Rh$_2$MoO$_6$(001) slab [P4$_2$/mnm, #136], 4.5 Å slab; HSE06 hybrid DFT (remark: doubtful); calculated VBM–CBM gap 1.24 eV
MgTaRh$_2$(110) slab [P4/mmm, #123], 8.6 Å slab; rev-vdW-DF2; calculated VBM–CBM gap 0.00 eV
manganese aluminate spinel [Fd-3m, #227]; HSE06 hybrid DFT (remark: not the ground state); calculated VBM–CBM gap 4.04 eV
As$_3$Se$_4$ [R-3m, #166]; vdW-DF3-opt1; calculated VBM–CBM gap 0.00 eV